DFT results

Compound; Space group; Functional; Result
Sc5Ru4Au; P4/mmm; HSE; theoretical E_gap 0.0 eV
VCrIrSi; F-43m; r2SCAN+SOC; density of states within about 0.2 eV of the Fermi energy 0.293 states/eV per atom